Computed values

Compound  Space group  System  Functional  Shear modulus [GPa]  Young's modulus [GPa]  measured
La$_4$Au$_3$Zn$_4$Si$_3$  Amm2  -  r²SCAN  39  101  -
4H-Ge  P6$_3$/mmc  -  r2SCAN+rVV10  56  133  Ge (Fd-3m): Young's modulus = 133 GPa (single crystal, 298 K, whisker, along its axis); Ge (diamond cubic, Fd-3m): shear modulus = 52 GPa (300 K, square root of c44(c11-c12)/2 from single-crystal constants)
Li$_2$BaO(O$_2$)  P4/mmm  -  r²SCAN  42  105  -
B2 NiZn  -  -  r²SCAN  52  142  -
RbMnO$_2$  Cmcm  -  r2SCAN+rVV10  17  45  -
spinel ZnCo$_2$O$_4$  -  -  r2SCAN+U  94  248  -
Li$_2$TiO$_3$  C2/c  -  r²SCAN  98.3  237  -
palladinite (PdO)  -  NM calculation  r²SCAN  36  102  -